First-principles data

With PBEsol, we obtain for AgAlSeS (I2_12_12_1) a V/N of 22.3 A^3/atom.
With PBEsol, we obtain for Zr2MoRu3Si3 (Amm2) (+1% uniaxial strain along [100]) a V/N of 15.0 A^3/atom.